compound & symmetry & system & method & remark & result \\
\hline
vacuum-separated ZrO$_2$ (001) slab containing 6 cation layers and constructed from the monoclinic structure (space group P21/c) & - & 2×1 lateral cell (54 Å²), no adsorbates, 1 substitutional Hf at Zr sites, dopants in the film centre & r²SCAN+rVV10 & not checked against measurements; the k-mesh can miss a band edge & ionisation energy (mean of both faces) 8.11 eV; electron affinity (mean of both faces) 3.83 eV; calculated band gap (counting any surface states) 4.28 eV \\
bare InAs(110) & - & gain peak (mostly the symmetric C-H stretch of CH3 bonded to Si) in the infrared difference spectrum (after less before, reacting groups only, field normal to the surface, 20 cm-1 line width) of the step SiMe3(NMe2) → SiMe3* + NMe2*, 1.6 nm² cell & r²SCAN+rVV10 & not checked against measurements; the product may have lower forms & infrared intensity gained (per cell, as that of one line of the same height) 3.0 km/mol \\
reaction Ni(Me-amd)2(g) + 4 SiH3Cl(g) → NiSi2(s) + 2 CH3NC(CH3)NCH2(g) + 2 SiCl2(g) + 7 H2(g) & - & Me-amd: N,N'-dimethylacetamidinate & RPBE//rev-vdW-DF2 & this method missed its lab check, putting depositions too far uphill & electronic reaction energy 3.08 eV; reaction free energy with each gas at 1 bar (200 °C) -1.08 eV; reaction free energy with each gas at 1 bar (300 °C) -1.81 eV; reaction free energy with each gas at 1 bar (400 °C) -2.56 eV \\
diamond cubic Si & - & substitutional As impurity complexed with a substitutional Sb impurity (AsSi–SbSi), spin-polarized, total moment 0 μB at charge state +2 and 1 μB at charge state +1 & r²SCAN + one-dimensional multiphonon theory with HSE06 coupling & the pair isn't bound at some charges; from an extrapolated curve; other routes probably dominate; such values missed their lab check badly, and real capture can be far faster & direct multiphonon capture cross-section at 300 K (electron capture at charge +2) 6.9e-20 cm² \\
(CH3)2NNH2 adsorbed on Mo(110) precovered with 8.0 Cl per nm² & - & 1.12 nm² cell & rev-vdW-DF2 & the layer rearranges into a higher form than its reference, and a lower one may exist & net Bader charge on the adsorbate 0.10 e; work function change on adsorption -0.55 eV; highest harmonic wavenumber of the adsorbate 3285 cm-1 \\
amorphous In-Ga-Zn oxide (In:Ga:Zn = 3:1:2) & - & metal with a share of the trapped electrons at interstitial H (charge -1; with two electrons trapped on metals) & LAK on r²SCAN geometries & such values missed their lab check, which had only other elements; a learned potential made the glass; most sites may ionize in a larger cell; some sites aren't minima in HSE06; most sites include a lasting rearrangement of the glass; most sites are probably less stable than at charge +1 & size of the quadrupole coupling C_Q of ¹¹⁵In (mean over 34 sites where that is In) 275 MHz; size of the quadrupole coupling C_Q of ¹¹⁵In (lowest of 34 sites where that is In) 94 MHz; size of the quadrupole coupling C_Q of ¹¹⁵In (highest of 34 sites where that is In) 427 MHz; scatter (1σ) of the size of the quadrupole coupling C_Q of ¹¹⁵In (over 34 sites where that is In) 81 MHz; size of the quadrupole coupling C_Q of ¹¹⁵In (mean over the 16 sites where it's bonded to 4 O) 269 MHz \\
acetic acid adsorbed on graphite(0001) & - & coverage 0.77 × 10¹⁴ cm⁻², molecular state & r²SCAN+rVV10 & - & shortest nonbonded distance from adsorbate C to surface C 3.21 Å; largest change in C-H bond length on adsorption 0.002 Å; largest change in C-O bond length on adsorption 0.002 Å; largest change in O-H bond length on adsorption 0.001 Å \\
amorphous In-Zn oxide (In:Zn = 1:1) & - & O atom (neighbours Zn at 1.95 Å (which has 4 O), Zn at 1.96 Å (4 O), In at 2.10 Å (3 O), In at 2.51 Å (5 O); 2.86 Å from the defect) at an O vacancy (charge 0; the missing O was bonded to 1 In and 2 Zn; nearest metals In at 1.2 Å, Zn at 1.8 Å, Zn at 1.8 Å, In at 3.4 Å and Zn at 3.5 Å) & HSE06 on r²SCAN geometries & such values missed their lab check; a learned potential made the glass; the sign means little, as η is near 1 & quadrupole coupling C_Q of ¹⁷O -2.43 MHz; field-gradient asymmetry η 0.99 \\
4H-SiC & P63mc & As on Si's site next to P on Si's site, in its lowest form at each charge & DFT (r2SCAN) & the pair may not be bound; not checked against measurements & lowest principal value of the elastic dipole (positive if it expands the crystal) (charge +2, Fermi level at the valence band top) -5.7 eV; middle principal value of the elastic dipole (positive if it expands the crystal) (charge +2, Fermi level at the valence band top) 2.6 eV; highest principal value of the elastic dipole (positive if it expands the crystal) (charge +2, Fermi level at the valence band top) 2.9 eV \\
β-Ga2O3 & C2/m & Mg on Ga's site next to a vacancy of Ga, on the Ga site with 4 O neighbours at a mean 1.84 Å and the Ga site with 4 O neighbours at a mean 1.84 Å, net spin 2 μB at charge +2 and 1 μB at charge +1 & hybrid DFT (HSE06) & the same atoms are lower as another defect; from an extrapolated curve; such barriers missed their lab check, and real ones can be far lower & classical capture barrier from the configuration-coordinate curves (electron capture at charge +2) 0.83 eV; Marcus capture barrier (electron capture at charge +2) 1.01 eV \\
wurtzite GaN & P63mc & Li on Ga's site next to a vacancy of N, charge -1, atom: N with 3 Ga at 1.88 to 1.90 Å and 1 Li at 1.95 Å, 2.0 Å from the defect & HSE06 ΔSCF on r²SCAN geometries & such values missed their lab check & core-level N 1s binding-energy shift (relative to the perfect crystal) -1.38 eV \\
tetragonal Al$_3$Hf & I4/mmm & freestanding 1.88 nm (112) film, TiAl3-type structure, 8-atomic-layer film & PBEsol + non-self-consistent spin-orbit coupling on rescaled r²SCAN geometries & - & density of states at the Fermi level 0.365 states/(eV atom) \\